Simulation summary

bare Ru(0001), band of the W-F stretch of F bonded to Ru and W (2 modes per cell) at the reacting site after the step WF4* → WF3* + F* (earlier: WF6 dissociates at its bond to F, then the fragment gives F to the face), 1.0 nm² cell by r2SCAN+rVV10 (remark: not checked against measurements; the product may have lower forms) => IIR per cell (E ⊥ surface) 1.9 km/mol
β-silicon carbide, Co at the Si position (Co(Si)), 3C polytype, charge -1, spin 2, about D2d symmetry, nucleus: Co with 4 C at 1.99 Å, part of the defect and with the most spin by DD-PBE0 on HSE06 geometries (remark: not checked against measurements) => cobalt-59 electric quadrupole coupling constant eQV_zz/h 182 MHz
α-cristobalite SiO2(101) with 4.9 single silanols per nm², reaction O-SiH3* + OH → O-SiH2(OH)* + H (ligand's substitution by a radical; following O-H* + SiH3(NiPr2) → O-SiH3* + HNiPr2; the grafted Si is bonded to one O of the surface), 1.63 nm² cell by r2SCAN+rVV10 (remark: not checked against measurements; no saddle was found) => activation energy measured from the first image of the path 0.00 eV, overall activation energy (maximum energy increase from any state to any later state, including desorption) 0.10 eV
an O vacancy with added F near the interface of SiO2 on Si(001) (model 2), 0.8 Å into the Si from interface 1 by HISS (remark: one site in one model; a metastable level in HSE06; the passivant doesn't stay bonded at the defect; the same calculation in HSE06 missed its lab check) => (+1/0) charge transition level above the Si VBM 0.98 eV, (0/-1) charge transition level above the Si VBM 1.05 eV
atomic I adsorbed on Si-terminated MnP-type RhSi(011) (axes b < a < c) precovered with 8.2 I per nm², 1.58 nm² surface supercell by rev-vdW-DF2 (remark: the layer rearranges into a higher form than its reference, and a lower one may exist) => adsorbate net charge from Bader charge analysis -0.03 e, change in work function due to adsorption -0.01 eV, maximum harmonic vibrational wavenumber of the adsorbate 136 cm-1
β-Si3N4(0001) with surface group densities of 6.0 nm⁻² for OH and 6.0 nm⁻² for NH, etch step (*N)2(*NH)Si(OH) + H2O(g) + H2O(g) → (*N)(*NH)Si(OH)2 + *NH + H2O(g) (H2O breaking the Si-N back bond (to *N), with a second H2O as the proton's relay), 1.50 nm² supercell by r2SCAN+rVV10 (remark: the surface is metastable, as it has a lower form) => change in outward dipole moment per cell after the reaction step and removal of any gaseous product, relative to the surface before the step 0.29 e Å
InAlP2 (P-4m2) with C on 3.12% of the In sites (3.4×10²⁰ cm⁻³), ordered alloy, periodic array of neutral dopants, at the undoped r2SCAN lattice, site symmetry m, no spin-orbit coupling by r2SCAN (remark: not checked against measurements; another form is close in energy, and other methods may prefer it) => calculated lowest maj.-spin in-gap IB mean energy, E − E_VBM 0.32 eV, calculated bottom of the lowest majority-spin impurity band in the gap, above the valence band edge 0.25 eV, calculated lowest majority-spin in-gap IB top above the VBM 0.35 eV, occupied fraction of the lowest majority-spin defect band in the energy gap 100 %, carbon share of the lowest majority-spin impurity-derived band in the band gap 30 %, localisation on the atoms neighbouring C of the lowest majority-spin in-gap impurity band 30 %
amorphous Ga-Zn-O with Ga:Zn = 5:1, Ga atom (bonded to 4 O; 3.81 Å from the defect) at an O vacancy holding two H (charge 0; as two H on metals; the missing O was bonded to 3 Ga; nearest metals Ga at 1.7 Å, Ga at 1.9 Å, Ga at 2.0 Å, Ga at 3.2 Å and Zn at 3.2 Å) by HSE06 on r2SCAN geometries (remark: such values missed their lab check; a learned potential made the glass; includes a lasting rearrangement of the glass) => nuclear quadrupole coupling constant C_Q of ⁷¹Ga 17.0 MHz
monoclinic HfO2 (P21/c), Sc on Hf's site next to interstitial Cu, net spin 0 μB at charge 0 and 1 μB at charge -1, in a metastable form at charge 0 by HSE06 (remark: one charge is never the lowest (negative U); such values missed their lab check) => Franck–Condon relaxation energy in charge state 0 after a vertical transition from charge state -1 1.26 eV, SHR in charge state 0, from the geometry of charge state -1 35, ħω_eff, charge state q = 0, along the 0/-1 configuration coordinate 31 meV, ħω_eff, charge state q = -1, along the 0/-1 configuration coordinate 29 meV
amorphous InGaZnO_x (In/Ga/Zn molar ratio 3/2/1), O atom (bonded to 1 In and 2 Ga; 2.79 Å from the defect) at an O vacancy holding one H (charge -1; as H on metal; the missing O was bonded to 2 In and 2 Ga; nearest metals Ga at 1.6 Å, Ga at 1.7 Å, In at 2.5 Å, In at 2.9 Å and In at 3.5 Å) by r2SCAN (remark: not checked against measurements; a learned potential made the glass; metals trap two of the electrons, and in HSE06 such forms are almost never as stable as charge +1; includes a lasting rearrangement of the glass; without the cell's charged background, about 0.2 eV higher per unit of positive charge; with the core hole its sign may differ) => initial-state oxygen 1s core-electron binding energy minus its mean value in the film without defects 0.07 eV, O 1s binding energy shift in the initial-state approximation, relative to the same atom without the defect -0.07 eV
Ir(acac)3(ads) → Ir(CH3C(O)CC(CH3)O)(acac)2(ads) + H(ads) on acac-precovered Ir(211) (1.1 acac/nm²), 1.82 nm² cell, acac: acetylacetonate by optB88-vdW//rev-vdW-DF2 (remark: the same calculation in rev-vdW-DF2 missed its lab check on clean surfaces' barriers) => energy barrier for the surface reaction from the adsorbed initial state 1.03 eV, change in transition-state energy from the clean surface, with both energies relative to the gas 0.67 eV
atomic Al adsorbed on Al-terminated RuAl(100) precovered with 14.9 Al per nm², 1.61 nm² surface supercell by rev-vdW-DF2 (remark: the layer is metastable) => adsorbate net charge from Bader charge analysis 0.09 e, change in work function due to adsorption 0.03 eV, maximum harmonic vibrational wavenumber of the adsorbate 208 cm-1
zincblende boron phosphide (F-43m), interstitial N (N(i)), q = -1, defect density 1×10²⁰ cm⁻³, RTA at 300 K, without phonon-carrier scattering by PBEsol (partly with r2SCAN force constants) + T-matrix and Boltzmann transport (remark: the same calculation in r2SCAN missed its lab check on dopants that give free carriers; may not be converged in the phonon mesh; from a small supercell, whose images affect the defect strongly; rough, as an atom is too loosely held to be harmonic) => vibrational frequency below which modes carry 50% of the phonon heat flux 4.0 THz, mean free path below which phonons carry 50% of the heat 770 nm
(2×1)-reconstructed Si(100) surface with each dimer atom capped by a single H, band of the bend of CH bonded to two C (mixed with the skeletal bend at C bonded to two C and Si; the 8th highest in wavenumber of 9 such; one mode per cell) at the reacting site after the step Si-H* + SiPh(OMe)3 → Si-SiPh(OMe)2* + MeOH, 1.2 nm² supercell by r2SCAN+rVV10 (remark: not checked against measurements; the product may have lower forms) => IIR per cell (E ⊥ surface) 2.5 km/mol
bare Re(0001), ordered monolayer of the phosphonic acid C6H7O3P (R-PO(OH)2 → RPO3H* + ½ H2, R = phenyl), 3.81 molecules per nm², 2 per cell by rev-vdW-DF2 (remark: not checked against measurements) => ΔE_rxn per molecule (vs uncoated surface + gas, negative if favourable) -2.58 eV, reaction energy per unit area relative to the uncoated surface and gas-phase molecules (negative = favorable) -9.9 eV/nm², bare-substrate work function 5.27 eV
elementary step Si3H8* → SiH3SiH2SiH2* + H* on NbSi2(10-12) (Si termination) with CH3O pre-adsorbed at 7.8 per nm², 1.53 nm² surface supercell by optB88-vdW//rev-vdW-DF2 (remark: the same calculation in rev-vdW-DF2 missed its lab check on clean surfaces' barriers; the barrier may be too high, as the path starts above the reactants' lowest state; the surface itself rearranges; the layer rearranges into a higher form than its reference, and a lower one may exist; it binds differently on the clean surface) => change in transition-state energy from the clean surface, with both energies relative to the gas 2.46 eV